| crystal | space group | system | theory | hole effective mass mh* harmonically averaged over directions [m0] |
|---|---|---|---|---|
| ordered Sr₀.₅Ca₀.₅Y₂O₄ | F4̄3m | - | BLYP | 1.666 |
| TiP₂O₆F₂ | P3̄m1 | atomically thin sheet, number of layers: 1 | r²SCAN+D3(BJ) | 1.300 |
| BaSr2CaO4 | P4/mmm | - | rSCAN | 0.848 |
| Sr₆S₅Se | C2/m | - | BEEF-vdW | 0.551 |